Calculated properties

Compound, System, Functional, Remark, Result
OH-terminated amorphous SiO₂ (4.1 OH nm⁻²), "reaction [C5H15N2Si]* + Ru(tmm)(CO)3 → [C5H15N2Si]Ru(tmm)(CO)2* + CO (Ru(tmm)(CO)3 = tricarbonyl(trimethylenemethane)ruthenium) at a full inhibitor layer of tris(dimethylamino)(methyl)silane (bound by SiMe(NMe2)3 + H* → SiC5H15N2* + C2H7N; 1.4 per nm²), less one molecule per cell,, 1.45 nm² cell", r²SCAN+rVV10, not checked against measurements; an unconfirmed saddle; one patch of a glass that a learned potential made; the slab has a lower form, apparent barrier (transition state vs. separated reactants) 1.76 eV; activation barrier from the adsorbed state 2.56 eV
amorphous Si3N4 with 4.3 NH2 and 4.3 NH per nm², "reaction N-H* + SiH(NMe2)3 → N-SiH(NMe2)2* + HNMe2 (SiH(NMe2)3 = tris(dimethylamino)silane), 1.16 nm² cell", ωB97M-V//r²SCAN+rVV10, r2SCAN+rVV10 missed its lab check on barriers; its edge-sharing tetrahedra may be unusually reactive; one patch of a glass that a learned potential made; the slab has a lower form, apparent barrier (transition state vs. separated reactants) 0.49 eV
bare (110) face of tungsten, "reaction Mo(NtBu)2(NMe2)2 → Mo(NtBu)2(NMe2)* + NMe2* (Mo(NtBu)2(NMe2)2 = bis(tert-butylimido)bis(dimethylamido)molybdenum) at a full inhibitor layer of bis(dimethylamino)dimethylsilane (bound by SiMe2(NMe2)2 → SiC4H12N* + C2H6N*; 1.3 per nm²), 1.48 nm² cell", optB88-vdW//r²SCAN+rVV10, "not checked against measurements; the inhibitors move aside, over an unknown barrier", "apparent barrier (transition state vs. separated reactants) 2.57 eV; activation barrier from the adsorbed state 3.55 eV; inhibitor-induced shift in transition-state energy (inhibited minus uninhibited surface, each at its best site) 7.36 eV"
bare (0001) face of ruthenium, "reaction HfCp2Cl2 → Hf(C5H5)2Cl* + Cl* (HfCp2Cl2 = dichlorobis(cyclopentadienyl)hafnium) at a full inhibitor layer of acetic acid (bound by AcOH → C2H3O2* + ½ H2; 7.6 per nm²), less one molecule per cell,, 1.57 nm² cell", r²SCAN+rVV10, not checked against measurements; an unconfirmed saddle, "apparent barrier (transition state vs. separated reactants) 1.20 eV; activation barrier from the adsorbed state 1.69 eV; inhibitor-induced shift in transition-state energy (inhibited minus uninhibited surface, each at its best site) 3.45 eV"
TiN(100) (clean surface), "reaction [C2H3O2]* + Mo(PhEt)2 → [C2H3O2]Mo(PhEt)* + PhEt (Mo(PhEt)2 = bis(ethylbenzene)molybdenum) at a full inhibitor layer of acetic acid (bound by AcOH → C2H3O2* + ½ H2; 5.6 per nm²), 1.78 nm² cell", rev-vdW-DF2//r²SCAN+rVV10, not checked against measurements; a spectator ligand has slipped on or left its metal; an unconfirmed saddle, apparent barrier (transition state vs. separated reactants) 3.32 eV; activation barrier from the adsorbed state 3.72 eV
OH-terminated amorphous Al₂O₃ (7.2 OH nm⁻²), "reaction [C2H5S]* + MoO2Cl2 → Cl* + [C2H5S]MoO2Cl at a full inhibitor layer of ethanethiol (bound by EtSH + OH* → C2H5S* + H2O; 4.5 per nm²), less one molecule per cell,, 1.11 nm² cell", optB88-vdW//r²SCAN+rVV10, not checked against measurements; one patch of a glass that a learned potential made; the slab has a lower form, "apparent barrier (transition state vs. separated reactants) -0.63 eV; activation barrier from the adsorbed state 0.51 eV; reaction energy with the products still adsorbed, referenced to the separated reactants -1.18 eV; E(separated products) − E(separated reactants) -0.24 eV"
OH-terminated amorphous HfO₂ (6.7 OH nm⁻²), "reaction [C4H10N]* + HfCp(NMe2)3 → NMe2* + [C4H10N]Hf(C5H5)(NMe2)2 (HfCp(NMe2)3 = (cyclopentadienyl)tris(dimethylamido)hafnium) at a full inhibitor layer of butylamine (bound by BuNH2 + OH* → C4H10N* + H2O; 4.2 per nm²), less one molecule per cell,, 1.19 nm² cell", optB88-vdW//r²SCAN+rVV10, "not checked against measurements; from a constrained structure, not a true saddle; one patch of a glass that a learned potential made; the constraint may raise the top", apparent barrier (transition state vs. separated reactants) 0.24 eV; activation barrier from the adsorbed state 1.32 eV